Calculated properties

## copper, diffusion of interstitial hydrogen, path: the lowest for long-range travel
DFT-r2SCAN results
activation energy for migration: 0.36 eV

## cobalt disilicide in Fm-3m, No. 225, copper diffusion via vacancies, on Co's site, paired with a vacancy of Co
RPBE on r2SCAN geometries results
remark: not checked against measurements; an upper bound; activation energies built on it missed their lab check
activation energy for migration in three dimensions: 2.43 eV
highest saddle-point energy for solute jumps, relative to the most stable solute–vacancy pair: 1.09 eV

## the Si adatom on Si-terminated CuAl2-type Ta2Si(211), ideal cut
DFT-r2SCAN results
remark: this method missed its lab check on pure metals' adatoms; another, rearranged cut of this plane is lower; this ideal face wouldn't be stable in equilibrium
diffusion barrier Em along [-111]: 1.35 eV
barrier height for migration crosswise to [-111]: 2.13 eV

## hafnium monosilicide in Pnma, No. 62, V_Hf-V_Si divacancy
RPBE results
remark: the same calculation in r2SCAN missed its lab check on diffusion in compounds
migration energy Em (∥ b): 1.70 eV
activation energy Q for diffusion ∥ b, defect formation energy plus migration barrier, stoichiometric compound at 300 °C: 5.14 eV

## 4H-carborundum in P63mc, No. 186, diffusion of interstitial boron, path: the lowest for long-range travel within one plane, charge +1
DFT-HSE06 results
remark: not checked against measurements
activation energy for migration: 1.12 eV
ΔVm (> 0 if the migration barrier rises under compression): 8.2 Å³
strain derivative of the migration barrier for biaxial strain in the (001) plane (tensile positive): -127 meV/%
(∂Em/∂ε)_min over orientations, uniaxial stress along [100], tension positive: -86 meV/%
upper limit over orientations of the slope of hopping barrier versus tensile strain, uniaxial loading along [100]: -32 meV/%

## diffusion of the pair of substitutional S and a vacancy on Al sites along the Σ3 (111)[1-10] symmetric tilt grain boundary in CsCl-type IrAl
DFT-r2SCAN results
remark: not checked against measurements
diffusion barrier along [1-10]: 1.20 eV
diffusion barrier along [11-2]: 1.20 eV
excess migration barrier over bulk for the easiest direction: -0.90 eV
migration barrier in the easiest direction minus the bulk's, plus the segregation energy: -0.96 eV

## diffusion of the Si vacancy along the coincidence interface of Pnma NiSi(010) with Ta-terminated WC-type TaN(0001), matched at 5:19 surface cells, rotated by 7.4°, TaN strained by 3.5% and -3%
DFT-r2SCAN results
remark: this method missed its lab check; an idealized interface
diffusion barrier along [100]: 1.37 eV
diffusion barrier along [00-1]: 1.37 eV
excess migration barrier over bulk for the easiest direction: 0.41 eV
migration barrier in the easiest direction minus the bulk's, plus the segregation energy: -0.55 eV

## diffusion of the Co self-interstitial along the coincidence interface of B20 CoSi(001) with Ti-terminated TiN(111), matched at 6:15 surface cells, rotated by 0°, TiN strained by 1.5% and -2.4%
RPBE results
remark: the same calculation in r2SCAN missed its lab check; an idealized interface; the defect's lowest form includes an antisite, and might come apart; not relaxed in its magnetic state; the interface was relaxed in a higher electronic state
diffusion barrier along [100]: 1.63 eV
diffusion barrier along [010]: 1.63 eV
excess migration barrier over bulk for the easiest direction: 0.41 eV
migration barrier in the easiest direction minus the bulk's, plus the segregation energy: -2.57 eV

## sinoite (disilicon dinitride oxide), diffusion of interstitial phosphorus, path: the lowest for long-range travel along one line, charge -1
DFT-r2SCAN results
remark: not checked against measurements
activation energy for migration: 1.49 eV
ΔVm (> 0 if the migration barrier rises under compression): -5.5 Å³
strain derivative of the migration barrier for biaxial strain in the (001) plane (tensile positive): 115 meV/%
strain derivative of the migration barrier for uniaxial stress along [100] (tensile strain positive): 31 meV/%

## TiN in Fm-3m, Na migration by the interstitial mechanism
RPBE on r2SCAN geometries results
remark: not checked against measurements
activation energy for migration in three dimensions: 0.63 eV
highest saddle-point energy along the Na diffusion path relative to bulk Na: 10.39 eV

## molybdenum monophosphide in P-6m2, No. 187, diffusion of interstitial copper
PBEsol on r2SCAN geometries results
remark: not checked against measurements
diffusion barrier along [001]: 2.02 eV
activation energy for migration in three dimensions: 2.56 eV
highest saddle-point energy along the Cu diffusion path relative to bulk Cu: 5.29 eV

## zinc-blende AlAs in F-43m, P migration by the interstitial mechanism, path: the lowest for long-range travel, charge +1
DFT-r2SCAN results
remark: not checked against measurements
activation energy for migration: 0.63 eV